First-principles data

1. CsRbZrBr3I3 (C2, #5): PET-OMAD-S (machine-learned potential) shear modulus (Hill average) 4.58 GPa, Young's modulus (Hill average) 11.89 GPa